DFT results

formula, symmetry, case, theory, result
Hf2GaZn3, R-3m, -, DFT-PBEsol, ρ0λ within the basal plane 12.37 10⁻¹⁶ Ω m²; (ρλ)_c 12.10 10⁻¹⁶ Ω m²; Poisson's ratio (Voigt–Reuss–Hill average) 0.248; polycrystalline P-wave velocity 4.612 km/s; aggregate shear-wave velocity VS 2.668 km/s; θD from the mean sound velocity 351.0 K
PtAl4Si, R-3m, -, DFT-PBEsol, ρ0λ within the basal plane 9.972 10⁻¹⁶ Ω m²; (ρλ)_c 24.19 10⁻¹⁶ Ω m²; Poisson's ratio (Voigt–Reuss–Hill average) 0.322; polycrystalline P-wave velocity 5.577 km/s; aggregate shear-wave velocity VS 2.859 km/s; θD from the mean sound velocity 367.6 K
Ag, Fm-3m, "uniaxial strain ∥ [111]: +1.6%, transverse dimensions constant", v2-sregTM, ρ0λ within the basal plane 8.616 10⁻¹⁶ Ω m²; (ρλ)_c 8.728 10⁻¹⁶ Ω m²
SrCa2Zn, P4/mmm, -, DFT-PBEsol, ρ0λ within the basal plane 19.90 10⁻¹⁶ Ω m²; (ρλ)_c 17.32 10⁻¹⁶ Ω m²
body-centered cubic Ba, -, biaxially strained by +1.5% in the (001) plane, r2SCAN+D3(BJ)-ATM, ρ0λ within the basal plane 24.64 10⁻¹⁶ Ω m²; (ρλ)_c 25.95 10⁻¹⁶ Ω m²; total energy per atom referenced to zero strain 1.188 meV atom⁻¹; average of the two in-plane principal stresses (tension taken as positive) 0.200 GPa
TiPdB, P-3m1, -, DFT-PBEsol, ρ0λ within the basal plane 7.853 10⁻¹⁶ Ω m²; (ρλ)_c 75.36 10⁻¹⁶ Ω m²; Poisson's ratio (Voigt–Reuss–Hill average) 0.270; polycrystalline P-wave velocity 6.569 km/s; aggregate shear-wave velocity VS 3.690 km/s; θD from the mean sound velocity 535.5 K
delta′-NbN, P6_3/mmc, +1.6% [0001] uniaxial strain, BEEF-vdW, ρ0λ within the basal plane 29.84 10⁻¹⁶ Ω m²; (ρλ)_c 20.64 10⁻¹⁶ Ω m²; total energy per atom referenced to zero strain 4.398 meV atom⁻¹; longitudinal stress in uniaxial tension (+) or compression (−) 8.584 GPa
fcc Cu, -, +2% [001] uniaxial strain, DFT-PBEsol, ρ0λ within the basal plane 6.552 10⁻¹⁶ Ω m²; (ρλ)_c 6.469 10⁻¹⁶ Ω m²; total energy per atom referenced to zero strain 1.138 meV atom⁻¹; longitudinal stress in uniaxial tension (+) or compression (−) 1.748 GPa
In2SbTe, P4/mmm, -, DFT-PBEsol, ρ0λ within the basal plane 13.91 10⁻¹⁶ Ω m²; (ρλ)_c 17.29 10⁻¹⁶ Ω m²
Ta4Mo, I4/m, -, DFT-PBEsol, ρ0λ within the basal plane 7.194 10⁻¹⁶ Ω m²; (ρλ)_c 4.584 10⁻¹⁶ Ω m²; Poisson's ratio (Voigt–Reuss–Hill average) 0.354; polycrystalline P-wave velocity 4.431 km/s; aggregate shear-wave velocity VS 2.104 km/s; θD from the mean sound velocity 273.2 K
SrAgPdSi2, I-4m2, -, DFT-PBEsol, ρ0λ within the basal plane 14.54 10⁻¹⁶ Ω m²; (ρλ)_c 9.703 10⁻¹⁶ Ω m²; Poisson's ratio (Voigt–Reuss–Hill average) 0.293; polycrystalline P-wave velocity 5.035 km/s; aggregate shear-wave velocity VS 2.726 km/s; θD from the mean sound velocity 341.2 K
La2Ni3Si, P-6m2, -, DFT-PBEsol, ρ0λ within the basal plane 16.02 10⁻¹⁶ Ω m²; (ρλ)_c 31.09 10⁻¹⁶ Ω m²; Poisson's ratio (Voigt–Reuss–Hill average) 0.361; polycrystalline P-wave velocity 4.474 km/s; aggregate shear-wave velocity VS 2.087 km/s; θD from the mean sound velocity 261.8 K
hcp Au, P63/mmc, started as hcp, DFT-PBEsol, ρ0λ within the basal plane 8.148 10⁻¹⁶ Ω m²; (ρλ)_c 8.613 10⁻¹⁶ Ω m²
YIrNiP2, I-4m2, -, DFT-PBEsol, ρ0λ within the basal plane 17.15 10⁻¹⁶ Ω m²; (ρλ)_c 9.465 10⁻¹⁶ Ω m²; Poisson's ratio (Voigt–Reuss–Hill average) 0.372; polycrystalline P-wave velocity 5.094 km/s; aggregate shear-wave velocity VS 2.300 km/s; θD from the mean sound velocity 315.5 K
PtTeSe, P3m1, -, DFT-r2SCAN, ρ0λ within the basal plane 40.19 10⁻¹⁶ Ω m²; (ρλ)_c 34.69 10⁻¹⁶ Ω m²
BaLaGa2Ge2, P-3m1, -, DFT-PBEsol, ρ0λ within the basal plane 20.07 10⁻¹⁶ Ω m²; (ρλ)_c 23.82 10⁻¹⁶ Ω m²; Poisson's ratio (Voigt–Reuss–Hill average) 0.195; polycrystalline P-wave velocity 4.291 km/s; aggregate shear-wave velocity VS 2.642 km/s; θD from the mean sound velocity 297.7 K
Nb2SiP, P4mm, -, r2SCAN+D3(BJ)-ATM, ρ0λ within the basal plane 10.41 10⁻¹⁶ Ω m²; (ρλ)_c 44.03 10⁻¹⁶ Ω m²
Ru2GaP, P4/mmm, at the lattice parameters of Ru2AlP, DFT-PBEsol, ρ0λ within the basal plane 10.79 10⁻¹⁶ Ω m²; (ρλ)_c 16.41 10⁻¹⁶ Ω m²
MgCdZn2, I4/mmm, at the lattice parameters of MgAuZn2, DFT-PBEsol, ρ0λ within the basal plane 8.061 10⁻¹⁶ Ω m²; (ρλ)_c 7.478 10⁻¹⁶ Ω m²
TaP, R3m, -, DFT-PBEsol, ρ0λ within the basal plane 12.09 10⁻¹⁶ Ω m²; (ρλ)_c 25.27 10⁻¹⁶ Ω m²
SrPdAg, P-6m2, -, DFT-r2SCAN, ρ0λ within the basal plane 14.02 10⁻¹⁶ Ω m²; (ρλ)_c 36.99 10⁻¹⁶ Ω m²
AlB, R3m, -, DFT-r2SCAN, ρ0λ within the basal plane 10.71 10⁻¹⁶ Ω m²; (ρλ)_c 7.854 10⁻¹⁶ Ω m²
LaPd2Ag3, P6/mmm, -, DFT-PBEsol, ρ0λ within the basal plane 30.00 10⁻¹⁶ Ω m²; (ρλ)_c 18.69 10⁻¹⁶ Ω m²; Poisson's ratio (Voigt–Reuss–Hill average) 0.328; polycrystalline P-wave velocity 4.238 km/s; aggregate shear-wave velocity VS 2.143 km/s; θD from the mean sound velocity 267.1 K
BaCuNiGa, R3m, at the lattice parameters of BaIrNiGa, DFT-r2SCAN, ρ0λ within the basal plane 10.46 10⁻¹⁶ Ω m²; (ρλ)_c 27.50 10⁻¹⁶ Ω m²
rocksalt ZrN, -, biaxially strained by +3% in the (111) plane, TM, ρ0λ within the basal plane 7.113 10⁻¹⁶ Ω m²; (ρλ)_c 6.982 10⁻¹⁶ Ω m²; total energy per atom referenced to zero strain 26.45 meV atom⁻¹; average of the two in-plane principal stresses (tension taken as positive) 12.15 GPa
Ta, Im-3m, -1.2% uniaxial strain along [111], r2SCAN+SOC, ρ0λ within the basal plane 4.338 10⁻¹⁶ Ω m²; (ρλ)_c 4.355 10⁻¹⁶ Ω m²; total energy per atom referenced to zero strain 1.680 meV atom⁻¹; longitudinal stress in uniaxial tension (+) or compression (−) -2.310 GPa
CaAgPtGe2, I-4m2, -, DFT-PBEsol, ρ0λ within the basal plane 13.59 10⁻¹⁶ Ω m²; (ρλ)_c 11.31 10⁻¹⁶ Ω m²; Poisson's ratio (Voigt–Reuss–Hill average) 0.362; polycrystalline P-wave velocity 3.946 km/s; aggregate shear-wave velocity VS 1.833 km/s; θD from the mean sound velocity 229.6 K
Ba4GeP, P4/mmm, -, DFT-PBEsol, ρ0λ within the basal plane 33.39 10⁻¹⁶ Ω m²; (ρλ)_c 34.44 10⁻¹⁶ Ω m²; Poisson's ratio (Voigt–Reuss–Hill average) 0.338; polycrystalline P-wave velocity 2.924 km/s; aggregate shear-wave velocity VS 1.448 km/s; θD from the mean sound velocity 143.7 K
Mg2PtCu, I4/mmm, at the lattice parameters of Mg2PtPd, DFT-PBEsol, ρ0λ within the basal plane 8.980 10⁻¹⁶ Ω m²; (ρλ)_c 8.632 10⁻¹⁶ Ω m²
SrPt3Zn2, P6/mmm, -, DFT-PBEsol, ρ0λ within the basal plane 20.69 10⁻¹⁶ Ω m²; (ρλ)_c 7.761 10⁻¹⁶ Ω m²; Poisson's ratio (Voigt–Reuss–Hill average) 0.295; polycrystalline P-wave velocity 4.280 km/s; aggregate shear-wave velocity VS 2.309 km/s; θD from the mean sound velocity 294.1 K
BaSrPt2As2, P-3m1, -, DFT-PBEsol, ρ0λ within the basal plane 10.50 10⁻¹⁶ Ω m²; (ρλ)_c 53.91 10⁻¹⁶ Ω m²; Poisson's ratio (Voigt–Reuss–Hill average) 0.316; polycrystalline P-wave velocity 3.739 km/s; aggregate shear-wave velocity VS 1.941 km/s; θD from the mean sound velocity 223.7 K
Mo4Al, I4/m, -, DFT-PBEsol, ρ0λ within the basal plane 13.38 10⁻¹⁶ Ω m²; (ρλ)_c 12.50 10⁻¹⁶ Ω m²; Poisson's ratio (Voigt–Reuss–Hill average) 0.294; polycrystalline P-wave velocity 6.564 km/s; aggregate shear-wave velocity VS 3.546 km/s; θD from the mean sound velocity 476.3 K